Simulation summary

1. surface reaction N2H4(ad) → NH2NH(ad) + H(ad) on ethylbenzene-modified Mo(110) (1.1 molecules nm⁻²), 1.75 nm² cell, PhEt: ethylbenzene: harmonic transition-state theory on RPBE//rev-vdW-DF2 (remark: any barrier to entering the layer is left out) log10 of the reaction probability per collision from the gas (300 °C, if the layer doesn't block it) -2.6